Simulation summary

[r2SCAN+rVV10] AgSn2Se4 [I-4]: density = 5.60 g/cm³
[r2SCAN meta-GGA] Ce₃Cu₂Ir₂Si₄ [Immm, No. 71]: calculated band gap with spin-orbit coupling = 0.00 eV
[r2SCAN meta-GGA] Hf₂Pd₉Zn [P4/mmm, No. 123]: permittivity at 633 nm (ε1) = 19, permittivity at 633 nm (ε2) = 33
[r2SCAN+rVV10] Bi₄Ca₃Ga₂ [C2/c, No. 15]: mean Bader charge (Ca) = 1.40 e, mean Bader charge (Ga) = 0.23 e, mean Bader charge (Bi) = -1.16 e
[r2SCAN meta-GGA] åkermanite (Ca₂MgO₇Si₂): hole mass (in the ab plane) = 21 m_e, hole mass (along c) = 1.6 m_e
[r2SCAN+rVV10] BaSb₄Sn₃ [Pnma, No. 62]: field gradient Vzz (Ba) = -0.65 ×10²¹ V/m², field gradient's asymmetry (Ba) = 0.12, quadrupole coupling size (Ba) = 3.71 MHz, highest NQR line (Ba) = 1.86 MHz
[r2SCAN meta-GGA] As₃BiPd₄Sr₂ [P-4m2, No. 115]: colour CIELAB (L*) = 76, colour CIELAB (a*) = 5, colour CIELAB (b*) = 32, colour CIELAB (C*) = 32
[r2SCAN meta-GGA] Ba2Pd3AgGa4 [P-4m2]: electrons per atom (filled shells, Ba 5p) = 5.9, band centre from the Fermi level (filled shells, Ba 5p) = -13.43 eV, electrons per atom (filled shells, Pd 4d) = 9.4, band centre from the Fermi level (filled shells, Pd 4d) = -3.13 eV, electrons per atom (filled shells, Ag 4d) = 9.7, band centre from the Fermi level (filled shells, Ag 4d) = -5.33 eV
[r2SCAN+rVV10] GeRbSe₃Tl [C2/m, No. 12]: electrons per atom (filled shells, Rb 4p) = 6.0, band centre from the valence band top (filled shells, Rb 4p) = -10.52 eV, electrons per atom (filled shells, Tl 6s) = 1.9, band centre from the valence band top (filled shells, Tl 6s) = -4.13 eV, electrons per atom (filled shells, Tl 6p) = 1.0, electrons per atom (filled shells, Ge 4s) = 1.3
[r2SCAN+rVV10] K3Nb2Se11 [P21/c]: electrons per atom (filled shells, K 3p) = 6.0, band centre from the valence band top (filled shells, K 3p) = -13.66 eV, electrons per atom (filled shells, Nb 4d) = 4.0, electrons per atom (filled shells, Se 4p) = 4.4, band centre from the valence band top (filled shells, Se 4p) = -2.65 eV
[r2SCAN+U shifted to the HSE06 gap] P2-type CoNaO₂: onset of direct absorption at 1 per μm = 4.16 eV, calculated onset above band gap = 0.12 eV, onset of direct absorption at 10 per μm = 4.44 eV, direct absorption at 589 nm = 0.00 per μm, efficiency of an ideal solar cell 0.5 μm thick by direct absorption = 0.0 %
[r2SCAN+rVV10] K4Ce3AcSe8 [R-3m]: mean Bader basin volume (K) = 21.8 Å³, mean Bader basin volume (Ce) = 21.7 Å³, mean Bader basin volume (Ac) = 25.6 Å³, mean Bader basin volume (Se) = 41.4 Å³
[r2SCAN+rVV10] FGeO₃P [P2₁/c, No. 14]: electrons per atom (filled shells, Ge 4s) = 1.7, band centre from the valence band top (filled shells, Ge 4s) = -3.91 eV, electrons per atom (filled shells, Ge 4p) = 1.2, band centre from the valence band top (filled shells, Ge 4p) = -3.50 eV, electrons per atom (filled shells, P 3p) = 1.0, band centre from the valence band top (filled shells, P 3p) = -6.37 eV
[r2SCAN+rVV10] LaZnInTe3 [Cmcm]: calculated least direct gap with spin-orbit coupling = 1.27 eV
[r2SCAN+rVV10 shifted to the HSE06 gap] C₁₆H₂₀N₁₀O₈Zn [P-1, No. 2]: refractive index at 589 nm (at 13° from a) = 1.49, refractive index at 589 nm (at 27° from c) = 1.71, refractive index at 589 nm (at 41° from b) = 1.85
[r2SCAN+U] GdO₆VYb₂ [C2/m, No. 12]: quadrupole coupling size (V) = 11.5 MHz, highest NQR line (V) = 2.46 MHz